MACE-MPA-0 (machine-learned potential) run on monoclinic CoNiAl2 [P21] finished: lowest optical phonon at the zone centre (negative if imaginary) = 139.2 cm⁻¹
r2SCAN run on orthorhombic Ag2CuSn [Pmm2] finished: density of states within about 0.4 eV of the Fermi level = 0.256 states/eV per atom
PBEsol run on trigonal SrAlGeH [P3m1] finished: computed smallest direct gap = 1.319 eV
PBEsol run on Pd3PtTe4, (10-10)-oriented film, about 7 Å thick, with sulfur in place of the outermost tellurium finished: work function = 5.46 eV
r2SCAN+D3(BJ)-ATM run on orthorhombic ordered Al0.5In0.5P0.5As0.25Sb0.25 [Pmm2] finished: computed band gap = 1.15 eV
HSE06@PBE run on Al3SbAs2 [P3m1], (11-20) surface, 8.3 Å film finished: computed band gap = 1.53 eV
TPSS run on r-BN, 2D sheet, 3 ML finished: hole mass (harmonic mean over directions) = 1.124 m_e
PBE+D3(BJ) run on In3GaSe4 [Cm] finished: volume = 28.1 Å³ per atom